Calculated properties

At the r²SCAN + Landauer transport level, the (22-43)[1-100] symmetric tilt grain boundary in hcp Hf (remark: this method missed its lab check) shows an areal resistance of 2.67 fΩ m², a mean electron reflectance of 58.2 % and a Landauer–Büttiker conductance per unit area of 0.2178 ×10¹⁵ S/m². At the PBEsol + Landauer transport level, the L10 TiAl(101) / 7 atomic planes of N-terminated rock-salt TiN(111) / L10 TiAl(101) junction (bottom electrode first and aligned with the top one, 2:4:2 matched surface cells, up to 4% strain, close-packed rows parallel) (remark: the same calculation in r2SCAN missed its lab check on sharp joins of pure metals; an idealized interface; its magnetic state is unsure) shows an areal resistance of 2.06 fΩ m², a mean electron reflectance of 64.2 % and a Landauer–Büttiker conductance per unit area of 0.3120 ×10¹⁵ S/m². At the r²SCAN + Landauer transport level, the Si-rich antiphase boundary on (0 0 1) with displacement vector 1/3[0 0 1] in C11b WSi2 (remark: this method missed its lab check on pure metals' clean boundaries; sensitive to the cell, as the crystal has few channels) shows an areal resistance of 2.61 fΩ m², a mean electron reflectance of 26.2 % and a Landauer–Büttiker conductance per unit area of 0.1002 ×10¹⁵ S/m². At the LAK + Landauer transport level, the (11-27)[1-100] symmetric tilt grain boundary in hcp Re (remark: the same calculation in r2SCAN missed its lab check; may depend on the cell's size) shows an areal resistance of 1.10 fΩ m², a mean electron reflectance of 59.9 % and a Landauer–Büttiker conductance per unit area of 0.5472 ×10¹⁵ S/m².